## Ti3Ir2Sn3 (P-62m, hexagonal), Zr substitutional on Ti (ZrTi), 1/9 substitution
HSE06 results
substitution energy E_sub: -0.22 eV

## (100) HgZn2Te3 surface (I-4m2, tetragonal), film 8.8 angstroms in thickness
PBEsol results
ionization potential: 5.02 eV

## LaCo2 (P6/mmm, hexagonal), Lu substitutional on La (LuLa), 1/8 substitution
optB88-vdW results
near-Fermi-level density of states (DOS, window half-width ≈ 0.4 eV): 1.077 states/eV per atom
spin polarisation of the electronic states near the Fermi level: -48.40 %
total spin moment per cell: 10.06 μ_B
highest spin magnetic moment among all atomic sites: 0.708 μ_B

## B20 RuSi, Ni substitutional on Si (NiSi), 1/16 substitution
PBEsol+DMFT results
largest long-lived d-shell local moment in the paramagnetic state: 0.218 μ_B
largest instantaneous d-shell magnetic moment: 1.452 μ_B

## Ir (C2/m), neutral Ir vacancy (site 2 of 2), 27-atom cell, from the pure elements
r²SCAN results
formation enthalpy: 1.57 eV

## PtPd6Ag (P4/mmm, tetragonal), neutral vacant Pd site (VPd) (next to 2 Ag, 8 Pd and 2 Pt), vs. pure elements, 32 atoms/cell
PBEsol results
formation enthalpy: 1.43 eV

## TiRuSi (Pnma, orthorhombic), Ge substitutional on Si (GeSi), 1/8 substitution
HSE06 results
near-Fermi-level density of states (DOS, window half-width ≈ 0.4 eV): 0.194 states/eV per atom

## Mg2MnIBr5 (Cm, monoclinic)
SCAN+rVV10 results
formation energy from the elements: -1.63 eV/atom

## TiV5Sn2 (P-4m2, tetragonal), Ge substitutional on Sn (Ge_Sn), 1/8 substitution
optB88-vdW results
near-Fermi-level density of states (DOS, window half-width ≈ 0.4 eV): 1.400 states/eV per atom

## (010) Ni2Si surface (Pmmn, orthorhombic), film 9.4 angstroms in thickness
HSE06 results
calculated band-gap energy: 0.00 eV
measured: bulk Ni2Si (Pnma): band gap = 0 eV (metallic, no gap)

## PdSe2 (Pbca), Ru substituting for Pd, 1 in 8
TM results
remark: doubtful: it includes the strain energy of another functional's geometry
substitution energy E_sub: -0.50 eV

## (11-20) RuTlF6 surface (R-3m, rhombohedral), film 3.9 angstroms in thickness
r²SCAN results
electron affinity (EA): 6.32 eV

## Cu5Zn6 (Immm, orthorhombic)
HSE06 results
remark: doubtful: it includes the strain energy of another functional's geometry
formation energy from the elements: -0.07 eV/atom

## PtCu2Al (F-43m), (110) surface, 6.3 Å film
r²SCAN+SOC results
remark: doubtful: it includes the strain energy of another functional's geometry
E_surf: 1.57 J/m2

## Mg3Pb12TeS11Se3 (Cm, monoclinic)
HSE06 results
calculated width of the largest electronic gap close to E_F: 0.973 eV
calculated E_gap (HOMO-LUMO): 0.973 eV

## Ca2Pt2In (C2/c)
r²SCAN results
minimum distance between any two atoms: 2.628 Å